Calculated properties

H/Mo(110) at a coverage of 3.6 atoms/nm², recoil ejection of Mo from the surface, kick along the outward normal to the Mo atom, which has 10 Mo-Mo and 1 Mo-H bonds to the surface and lies 1.07 Å below the highest atom, 0.84 nm² cell at 0 K, one trajectory after a recoil of 8.206 eV; r²SCAN molecular dynamics; outward z-displacement of Mo at time 134.99 fs: 3.52 Å; outward z-displacement of Mo at time 172.39 fs: 4.01 Å; outward z-displacement of Mo at time 216.39 fs: 4.50 Å